{"compound": "hexagonal WAs", "space_group": "P63mc, hexagonal", "method": "PBEsol", "density of states within about 0.2 eV of the Fermi level [states/eV per atom]": 0.956}
{"compound": "cubic NiPd2In", "space_group": "F-43m, cubic", "method": "PBEsol", "density of states within about 0.2 eV of the Fermi level [states/eV per atom]": 0.527, "mean Fermi velocity [10⁵ m/s]": 5.082}
{"compound": "TaNb2N3", "space_group": "I4/mmm", "method": "LAK", "density of states within about 0.2 eV of the Fermi level [states/eV per atom]": 0.415}
{"compound": "rhombohedral MoCoSi4", "space_group": "R-3m, rhombohedral", "method": "PBE", "density of states within about 0.2 eV of the Fermi level [states/eV per atom]": 0.412}
{"compound": "CdAg", "space_group": "Pm-3m", "method": "PW91", "density of states within about 0.2 eV of the Fermi level [states/eV per atom]": 0.257}
{"compound": "CrTaN2", "space_group": "R-3m", "method": "PBEsol", "density of states within about 0.2 eV of the Fermi level [states/eV per atom]": 0.483, "mean Fermi velocity [10⁵ m/s]": 5.358, "spin polarisation near the Fermi level [%]": -6.24, "largest spin moment on one atom [μB]": 1.876}
{"compound": "orthorhombic Na3SbAs2Cl2", "space_group": "Fmm2, orthorhombic", "system": "P = 4.5 GPa", "method": "WC", "remark": "doubtful", "density of states within about 0.2 eV of the Fermi level [states/eV per atom]": 0.341}
{"compound": "Mn2P", "space_group": "P-62m", "system": "spins ferromagnetic", "method": "PBEsol", "remark": "doubtful: the average over energy may be far from the value at the Fermi level itself, and can even change the other way", "density of states within about 0.2 eV of the Fermi level [states/eV per atom]": 0.900}
{"compound": "orthorhombic VW2", "space_group": "Fmmm, orthorhombic", "system": "-0.8% biaxial strain parallel to (001)", "method": "RPBE", "density of states within about 0.2 eV of the Fermi level [states/eV per atom]": 0.591, "mean Fermi velocity [10⁵ m/s]": 5.848, "energy relative to the unstrained cell [meV/atom]": 2.752, "mean in-plane stress, positive in tension [GPa]": -3.492}
{"compound": "tetragonal Mn3CuAs2", "space_group": "P4mm, tetragonal", "method": "PBEsol", "density of states within about 0.2 eV of the Fermi level [states/eV per atom]": 0.634, "spin polarisation near the Fermi level [%]": -50.55, "largest spin moment on one atom [μB]": 3.066}
{"compound": "tetragonal Mn2Ir3Cu3", "space_group": "P-4m2, tetragonal", "system": "P = 15 GPa", "method": "PBE", "density of states within about 0.2 eV of the Fermi level [states/eV per atom]": 0.675, "spin polarisation near the Fermi level [%]": 35.51, "largest spin moment on one atom [μB]": 2.896}
{"compound": "CaMg2Pb", "space_group": "P4/mmm", "method": "r2SCAN", "density of states within about 0.2 eV of the Fermi level [states/eV per atom]": 0.521, "mean Fermi velocity [10⁵ m/s]": 7.120}
{"compound": "orthorhombic Hf2VMoSi4", "space_group": "Pmmm, orthorhombic", "method": "PW91", "density of states within about 0.2 eV of the Fermi level [states/eV per atom]": 0.809}
{"compound": "monoclinic Mo2CoS4", "space_group": "C2/m, monoclinic", "system": "-2.25% biaxial strain parallel to (010)", "method": "PBEsol", "density of states within about 0.2 eV of the Fermi level [states/eV per atom]": 0.568}
{"compound": "monoclinic PtCu5", "space_group": "C2/m, monoclinic", "method": "PBE", "density of states within about 0.2 eV of the Fermi level [states/eV per atom]": 0.320}
{"compound": "TaN", "space_group": "P63mc", "method": "r²SCAN+rVV10", "density of states within about 0.2 eV of the Fermi level [states/eV per atom]": 0.186, "mean Fermi velocity [10⁵ m/s]": 2.801}